DFT results

compound, space group, case, method, result
Zr2TiN3, P-3m1, "Hf substituting for Zr, 12.5% Hf", PBEsol, a 3.148 Å; c-axis length 7.660 Å; average distance from the dopant site to its 6 nearest neighbors 2.222 Å; atomic volume change ΔΩ/Ω_0 -0.319 %
IGZO, R3m, -, PBEsol, a 3.318 Å; c-axis length 25.80 Å